Computed values

tetragonal Os₂Al₃ (#139), free-standing (001) nanofilm (thickness 2.83 nm), 20 atomic layers, both faces Al-terminated and cut 1.26 Å above the next Os layer, 300 K, current along [010], by projection on atomic spheres
functional: DFT (r2SCAN)
share of the ballistic conductance (layer 1 from the top, Al): 0.7 %
share of the ballistic conductance (layer 2 from the top, Os): 10.9 %
share of the ballistic conductance (layer 3 from the top, Al): 0.3 %
share of the ballistic conductance (layer 4 from the top, Os): 9.0 %
share of the ballistic conductance (layer 5 from the top, Al): 1.1 %
share of the ballistic conductance (layer 6 from the top, Al): 0.7 %

orthorhombic TiSi₂ (#70), free-standing (111) nanofilm (thickness 0.87 nm), with a the shortest axis and c the longest, 14 atomic layers, both faces Si-terminated and cut 0.28 Å above the next Si layer, with 4.4 F atoms/nm² adsorbed in an ordered layer on the top face, 300 K, current along [1-10], by projection on atomic spheres
functional: DFT (r2SCAN)
share of the ballistic conductance (on the adsorbed F): 0.5 %
share of the ballistic conductance (layer 1 from the top, Si): 2.2 %
share of the ballistic conductance (layer 2 from the top, Si): 1.9 %
share of the ballistic conductance (layer 3 from the top, Si): 2.4 %
share of the ballistic conductance (layer 4 from the top, Ti): 17.5 %
share of the ballistic conductance (layer 5 from the top, Ti): 14.9 %